Simulation summary

compound  system  theory  result
[WF6···cyclo-(NHSiH2NHSiH2)]‡ transition state on the gas-phase pathway to W(NHSiH2NHSiH2F)F5  singlet path; second reactant: a molecular model of a silazane ring of two Si; surface modeled: silicon nitride  ωB97X-D3(BJ)  magnitude of the imaginary frequency 105 cm-1; total Hirshfeld charge on the first reactant's atoms -0.09 e
gas-phase reaction BMe(NH2)2 → BMe(NH2) + NH2  -  PBE0-D3(BJ)  B-N distance to the leaving ligand in the reactant 1.416 Å; total Wiberg-Mayer bond order to the leaving ligand 1.23; relaxed force constant of the bond that breaks 585 N/m; Bader charge on the leaving ligand in the reactant -0.75 e; electronic dissociation energy to unrelaxed fragments 553 kJ/mol